Calculated properties

crystal  case  functional  remark  ¹⁷O quadrupolar coupling constant C_Q [MHz]
InGaZnO₄ (amorphous, quench rate = 3 K/ps)  O atom (bonded to 2 In, 1 Ga and 1 Zn; to 1 In, 1 Ga and 1 Zn without the defect; 3.27 Å from the defect) at interstitial H (charge +1; as a hydroxyl; nearest metals Zn at 2.4 Å, In at 2.7 Å, Zn at 2.9 Å, Ga at 3.0 Å and Zn at 3.0 Å)  HSE06 on r²SCAN geometries  such values missed their lab check; a learned potential made the glass; includes a lasting rearrangement of the glass  3.89